DFT results

[DFT-r2SCAN] TaAl3 (tantalum trialuminide) (#139), D0₂₂, uniaxial deformation normal to (001) with the transverse lattice clamped: d(Ta–Al) of the most stretched bond at tensile strain ε = 0% = 2.861 angstrom, d(Ta–Al) of the most stretched bond at tensile strain ε = 1.2% = 2.880 angstrom, d(Ta–Al) of the most stretched bond at tensile strain ε = 3% = 2.908 angstrom, d(Ta–Al) of the most stretched bond at tensile strain ε = 6% = 2.957 angstrom, d(Ta–Al) of the most stretched bond at tensile strain ε = 9% = 3.005 angstrom, d(Ta–Al) of the most stretched bond at tensile strain ε = 12% = 3.055 angstrom